Formula & Space group & Case & Theory & Remark & Calculated smallest direct gap [eV] \\
\hline
monoclinic Pb2GeSiO8 & C2/m & on the lattice of Sn2GeSiO8 & HSE06 & doubtful: a control may not isolate what it is meant to, or may not be quite as described & 2.619 \\